Computed values

wurtzite gallium(III) nitride, Fe dopant on a Ga site paired with a Mg dopant on a Ga site by HSE -> complex binding energy for (Fe$_{\mathrm{Ga}}$–Mg$_{\mathrm{Ga}}$)$^{0}$ from Fe$_{\mathrm{Ga}}^{0}$ + Mg$_{\mathrm{Ga}}^{0}$ (positive means attraction) 0.47 eV, complex binding energy for (Fe$_{\mathrm{Ga}}$–Mg$_{\mathrm{Ga}}$)$^{-}$ from Fe$_{\mathrm{Ga}}^{0}$ + Mg$_{\mathrm{Ga}}^{-}$ (positive means attraction) 0.04 eV
orthorhombic lithium metatantalate (LiTaO$_3$) in Pnma, (010) face, terminated by a half layer of Li, with O beneath, from the bulk band edges by HSE -> E$_{vac}$ − E$_{VBM}$ 6.4 eV
orthorhombic CaY$_3$In$_2$ in Pmma, (100) face, terminated by a half layer of CaY, with Y$_2$In$_2$ beneath by r²SCAN -> average surface energy 1.02 J/m^2, directionally averaged mean tensile surface stress f 0.8 N/m
orthorhombic Ca$_7$In$_3$O$_2$ in Cmmm, (110) face, Ca-terminated, with CaO, Ca and In beneath and, on the other side, CaO-terminated, with Ca and In beneath by r²SCAN -> average surface energy 0.85 J/m^2, directionally averaged mean tensile surface stress f 0.9 N/m
monoclinic Ca$_2$Sb$_2$S$_5$ in P2$_1$/c, Sb monovacancy, site 4e at 0.12 0.74 0.57 by r²SCAN+rVV10 with HSE06 band edges -> E(−/+) - E$_{VBM}$ 0.61 eV, E$_{CBM}$ - E(−/+) 1.53 eV, E(3−/2−) - E$_{VBM}$ 1.32 eV, E$_{CBM}$ - E(3−/2−) 0.83 eV
two-layer pseudowollastonite (CaSiO3) in C2/c, interstitial O, in the growth that favours it most by r²SCAN with HSE06 band edges -> formation energy with the Fermi level at midgap 1.16 eV
L12 TiPt$_3$ in Pm$\bar{3}$m, neutral Pt monovacancy, Pt-rich by r²SCAN -> formation energy before relaxation 2.15 eV, Δμ$_{tot}$ 0.0 Bohr magnetons
cubic CuAu$_3$ in Pm$\bar{3}$m, (100) face, terminated by a half layer of Au, with CuAu beneath by r²SCAN -> workfunction 4.9 eV
orthorhombic BiInS$_3$ in Pnma, Bi monovacancy by r²SCAN+rVV10 with HSE06 band edges (remark: further charges may be stable) -> E(+/3+) - E$_{VBM}$ 0.53 eV, E$_{CBM}$ - E(+/3+) 1.64 eV, E(3−/+) - E$_{VBM}$ 1.27 eV, E$_{CBM}$ - E(3−/+) 0.91 eV
MgZnO2 in R-3m, interstitial O, in the growth that favours it most by r²SCAN with HSE06 band edges (remark: further charges may be stable) -> formation energy with the Fermi level at midgap 3.38 eV
cubic thulia, (110) face, TmO$_2$-terminated, with O, 2 Tm, O, TmO$_2$, Tm, 3 O, 2 Tm, 3 O, Tm, TmO$_2$, O, 2 Tm, O, TmO$_2$, Tm and 3 O beneath, from the bulk band edges by r²SCAN (remark: 4f levels left out) -> E$_{vac}$ − E$_{VBM}$ 5.5 eV
perovskite Ti$_3$AlC, (100) face, TiAl-terminated, with Ti$_2$C beneath by r²SCAN -> workfunction 3.7 eV